DFT results

compound; symmetry; case; lab value; functional; remark; result
lanthanum cobalt boride LaCo₂B₂; No. 139; neutral point defect V_Co, 25-atom cell; -; DFT (r2SCAN); -; "average displacement of first-nearest-neighbor atoms away from the defect site -0.177 Å; largest displacement magnitude among host-lattice atoms 0.243 Å"
yttrium chromium manganese oxide Y₂CrMnO₆; No. 14; -; -; hybrid DFT (HSE06); not the ground state; "calculated largest gap near E_F 2.286 eV; calculated energy separation between the highest filled and lowest empty states 2.286 eV; highest spin magnetic moment among all atomic sites 3.465 μB"
B₃AlNAs₂P; No. 38; -; -; DFT (r2SCAN); -; "G_Hill 119.1 GPa; VRH Young's modulus 282.1 GPa; alloy formation enthalpy from the Amm2 parent compounds B₃AlNP₃ and B₃AlNAs₃ 34.91 meV per atom; VRH Poisson's ratio 0.184; longitudinal wave velocity of the polycrystalline aggregate 8.599 km s⁻¹; aggregate shear-wave velocity V_S 5.350 km s⁻¹"
Ta₃Mn₃Co₃AlGa₂; No. 44; -; -; DFT (r2SCAN); -; Debye temperature from elastic constants 490.8 K
A15 V₃Ir; -; point defect Sn_V, 1 in 24; -; DFT (r2SCAN); -; "lattice parameter along the a axis 4.781 Å; average distance from the impurity site to the 14 nearest atoms 2.828 Å; relative change in volume per atom 1.546 %"
WPd4Au; Pmmm; Ni substituting for Pd (next to 4 Au, 7 Pd and 1 W), 1 in 24; -; DFT (r2SCAN); -; substitutional energy 0.53 eV
barium magnesium sulfide BaMg₂S₃; No. 71; -; -; DFT (r2SCAN); -; average volume per atom 23.2 Å³/atom
Cs₂SeF₄Cl₂; No. 87; (101) surface plane, 5.8 Å film; -; hybrid DFT (HSE06); -; calculated direct gap E_g,dir 4.117 eV
intermetallic W₂Mo₁₃; No. 2; neutral point defect V_Mo (site 6 of 7), 30-atom cell, Mo-rich; -; DFT (PBEsol); -; formation enthalpy 3.16 eV
niobium molybdenum ruthenium nitride NbMo₂RuN₄; No. 156; neutral point defect V_Ru, 32-atom cell; -; revTPSS; -; electronic DOS in a window of about ±0.4 eV centered on the Fermi energy 0.397 states/eV per atom
Ca4TeSF4; Cmmm; -; -; DFT (PBEsol); doubtful: it relaxed to a cell whose proportions differ from the given one's by over 8%; bulk modulus B 64 GPa
CuFeSb; P4/nmm; (100) surface, 5.8 Å film; -; DFT (r2SCAN); -; "electronic DOS in a window of about ±0.2 eV centered on the Fermi energy 0.428 states/eV per atom; spin polarization near the Fermi level 5.92 %; highest spin magnetic moment among all atomic sites 2.992 μB"
cobalt nickel boride Co₅Ni₃B₄; No. 38; -; -; MACE-MPA-0 (machine-learned potential); -; "G_Hill 107.8 GPa; VRH Young's modulus 282.2 GPa; VRH Poisson's ratio 0.308; longitudinal wave velocity of the polycrystalline aggregate 6.898 km s⁻¹; aggregate shear-wave velocity V_S 3.632 km s⁻¹; Debye temperature from elastic constants 587.9 K"
intermetallic Pt₄Au₈GaSn₁₁; No. 5; -; -; SOGGA; -; electronic DOS in a window of about ±0.4 eV centered on the Fermi energy 0.394 states/eV per atom
vanadium zinc nitride V₂ZnN; No. 194; (101̄0) surface plane, 12.4 Å film; -; DFT (PBEsol); -; electronic DOS in a window of about ±0.2 eV centered on the Fermi energy 0.627 states/eV per atom
intermetallic BaMg₆Sn₂; No. 123; neutral point defect Sn_Mg (14-fold site), 36-atom cell; -; DFT (r2SCAN); -; electronic DOS in a window of about ±0.4 eV centered on the Fermi energy 0.317 states/eV per atom
Y2Pd5Ge2; P4/mmm; -; -; DFT (LDA); -; ΔE_f -0.90 eV atom⁻¹
zinc zirconium germanide Zn₂ZrGe₂; No. 63; (001) surface plane, 9.5 Å film; -; DFT (r2SCAN); -; surface energy 1.30 J/m²
SbNbSe₄; No. 12; freestanding sheet, 1 layer; -; DFT (PBEsol); doubtful: the cells may differ in a second way, such as a distortion that only some of them made, so their differences needn't come from the stated change; electronic DOS in a window of about ±0.2 eV centered on the Fermi energy 0.210 states/eV per atom
zinc germanium arsenide; No. 40; -; -; DFT (PBEsol); -; electronic DOS in a window of about ±0.4 eV centered on the Fermi energy 0.120 states/eV per atom
intermetallic Mo₃Al₈; No. 12; point defect Cd_Al (site 2 of 4), 1 in 24; -; DFT (r2SCAN); -; electronic DOS in a window of about ±0.4 eV centered on the Fermi energy 0.258 states/eV per atom
platinum(II) sulfide; No. 131; neutral point defect Ptᵢ, under +1.5% of biaxial strain in the (001) plane, 32-atom cell; PtS (tetragonal, B17, P42/mmc): band gap = 0.64 eV (polycrystal, thermal gap, p-type); PBE0; -; "calculated largest gap near E_F 1.777 eV; calculated energy separation between the highest filled and lowest empty states 1.777 eV"
intermetallic MgGa₃; No. 221; (111) surface plane, 9.5 Å film; -; DFT (r2SCAN); -; work function Φ 3.92 eV
Ta2W2MoSi10; Fmm2; neutral Mo-on-Ta antisite (site 1 of 2), 45-atom cell, from the pure elements; -; hybrid DFT (HSE06); doubtful: it includes the strain energy of another functional's geometry; formation enthalpy -0.18 eV
strontium tin oxide Sr₃Sn₂O₇; No. 63; point defect Ca_Sr (8-fold site), 1 in 6; -; hybrid DFT (HSE06); doubtful: it includes the strain energy of another functional's geometry; substitutional energy 0.04 eV
Tl2SeCl2Br4; I4/m; (101) surface, 17.4 Å film; -; DFT (PBEsol); -; valence band maximum below the vacuum level 6.58 eV
MoVS₃Se; No. 25; neutral point defect Cuᵢ, 24-atom cell; -; HSE12; -; electronic DOS in a window of about ±0.4 eV centered on the Fermi energy 0.233 states/eV per atom
ordered Ta₀.₅Nb₀.₅P; No. 5; neutral point defect V_Nb (site 2 of 2), 36-atom cell, from the pure elements; -; hybrid DFT (HSE06); doubtful: it includes the strain energy of another functional's geometry; formation enthalpy 5.43 eV
stannite Cu₂HgSnS₄; -; point defect Li_Hg, 1 in 4; -; PET-OMAD-S (machine-learned potential); -; substitutional energy -1.91 eV
Pt3Ag; R-3m; (11-20) surface, 6.9 Å film; -; DFT (PBEsol); -; calculated band gap 0.00 eV
manganese tin selenide MnSnSe₄; No. 10; freestanding sheet, 1 layer; -; rVV10; -; "electronic DOS in a window of about ±0.2 eV centered on the Fermi energy 0.235 states/eV per atom; spin polarization near the Fermi level -4.73 %; highest spin magnetic moment among all atomic sites 2.924 μB"
intermetallic Nb₂MoNi; No. 123; (110) surface plane, 9.1 Å film; -; HISS; doubtful: it includes the strain energy of another functional's geometry; surface energy 2.49 J/m²